EuAu₂Hg (Cmcm), (100) facet by DFT (r2SCAN) -> electron work function 4.36 eV
YSc₂Mg₂ (Cmcm), (001) facet by DFT (r2SCAN) -> electron work function 3.70 eV
Hf4NiGa (P4/mcc), (310) surface, no spin by DFT (PBEsol) -> electron work function 3.93 eV
PrSi (Pnma), (001) facet by DFT (r2SCAN) -> electron work function 2.82 eV
Y₃ZnC₃ (Pmma), (102) facet by r²SCAN+D4 -> electron work function 2.96 eV
Hf₂TiN₃ (I4/mmm), (001) facet by DFT (PBEsol) -> electron work function 2.36 eV
CuRhTe4 (P21/c), (001) surface by DFT (r2SCAN) -> electron work function 4.73 eV
Pb (Fm-3m), (110) surface by DFT (r2SCAN) -> electron work function 3.78 eV; vs expt.: Pb (Fm-3m): work function = 4.14 eV (photoelectric)
Lu₃In (P6₃/mmc), (10-10) facet by DFT (r2SCAN) -> electron work function 3.72 eV
Ti₃NbC₄ (Cmmm), (201) facet by DFT (r2SCAN) -> electron work function 4.02 eV
UMoC₂ (Pnma), (012) facet by DFT (PBEsol) -> electron work function 2.93 eV
Sc₈Ti₉WB₃₆ (R-3m), (01-12) facet by DFT (PBEsol) -> electron work function 4.13 eV
YScO₂ (R-3m), (01-12) facet by DFT (r2SCAN) -> electron work function 2.34 eV
TiNbAlC (P-3m1), (10-10) facet by DFT (r2SCAN) -> electron work function 4.10 eV
Mg₂TiIr₃ (Cmmm), (132) facet by DFT (r2SCAN) -> electron work function 4.51 eV
ε-Ag₃Sn (Pmmn), (001) facet by DFT (r2SCAN) -> electron work function 4.35 eV